Calculated properties

HSE06 gives F on N's site next to a vacancy of Ga in wurtzite GaN (space group P63mc) (charge +2, spin 3/2, about Cs symmetry, nucleus: Ga with 4 N at 1.93 to 1.95 Å, 1.94 Å from the atom with the most spin, mean of 2 alike) (remark: a state with opposed spins is lower; the ground state is unsure; the isotropic part lacks core polarization) a principal ⁶⁹Ga hyperfine value (smallest in size) of -33.1 MHz, a principal ⁶⁹Ga hyperfine value (middle in size) of -33.7 MHz and a principal ⁶⁹Ga hyperfine value (largest in size) of -34.4 MHz.